Computed values

At the r²SCAN level, Mg2NiAu3Zn10 (space group Cm) shows a mean distance between the nickel site and the 11 closest atoms of 2.648 angstrom.